{"formula": "orthorhombic caesium monofluorophosphate", "sg": "No. 62", "xc": "r2SCAN + SOC", "magnitude of the valence-band spin splitting [meV]": 0.00, "valence-band spin-splitting coefficient α [eV Å]": 0.00, "spin splitting of the conduction band [meV]": 0.00, "conduction-band spin-splitting constant α [eV Å]": 0.00}
{"formula": "orthorhombic RbTl₂F₃", "sg": "No. 26", "xc": "r2SCAN + SOC", "magnitude of the valence-band spin splitting [meV]": 1, "spin splitting of the conduction band [meV]": 0.00}
{"formula": "LiBaLuS3", "sg": "Cmcm", "xc": "r2SCAN + SOC", "magnitude of the valence-band spin splitting [meV]": 0.00, "valence-band spin-splitting coefficient α [eV Å]": 0.00, "spin splitting of the conduction band [meV]": 0.00, "conduction-band spin-splitting constant α [eV Å]": 0.00}
{"formula": "Se2S", "sg": "P1", "xc": "r2SCAN + SOC", "magnitude of the valence-band spin splitting [meV]": 99, "spin splitting of the conduction band [meV]": 33}